When a (111) slab of Cu7Ag in Fm-3m is calculated with DFT (r2SCAN), the adsorption energy of whole H2O in r2SCAN is -0.32 eV.
We ran DFT (r2SCAN) on a (0001) slab of Bi4InSe7 in P-3m1 and found that its adsorption energy of whole H2O in r2SCAN is -0.10 eV.
We ran DFT (r2SCAN) on a (10-10) slab of Pd25Ge9 in P-3 and found that its adsorption energy of whole H2O in r2SCAN is -0.46 eV.
We ran DFT (r2SCAN) on a (001) slab of ZrGeSb in P4/nmm and found that its adsorption energy of whole H2O in r2SCAN is -0.24 eV.
We ran DFT (r2SCAN) on a (213) slab of In4PbBi3 in I4/mcm and found that its adsorption energy of whole H2O in r2SCAN is -0.25 eV.
We ran DFT (r2SCAN) on a (001) slab of Dy2ThGa4 in Immm and found that its adsorption energy of whole H2O in r2SCAN is -0.89 eV.
When a (210) slab of WNiB in Pnma is calculated with DFT (r2SCAN), the adsorption energy of whole H2O in r2SCAN is -1.04 eV.
When the (100) surface of MgZr3N4 in I4/mmm is calculated with DFT (r2SCAN), the adsorption energy of whole H2O in r2SCAN is -0.65 eV.